DFT (r2SCAN) run on Ti3Mo5 (space group P4/mmm) finished: a = 3.143 Å, c lattice constant = 12.70 Å, mass per unit volume = 8.252 g/cm³, average nearest-neighbor distance ⟨dNN⟩ = 2.694 Å, shortest bond length from Ti to its first coordination sphere = 2.716 Å, longest Ti–neighbour distance in the first coordination sphere = 3.143 Å
DFT (r2SCAN) run on BaSbAs2 (space group C2/m), under 2 GPa finished: a = 10.23 Å, unit-cell edge length b = 7.913 Å, c lattice constant = 6.179 Å, mass per unit volume = 5.885 g/cm³, average nearest-neighbor distance ⟨dNN⟩ = 2.705 Å, shortest bond length from As to its first coordination sphere = 2.453 Å